First-principles data

| crystal | system | functional | remark | maximum total EI cross section [Å²] | incident electron energy at maximum ionization cross section [eV] |
|---|---|---|---|---|---|
| gaseous RhF2 | name: rhodium difluoride | binary-encounter-Bethe (BEB) theory on G0W0 levels//ωB97X-D3(BJ) | not checked against measurements | 7.81 | 101 |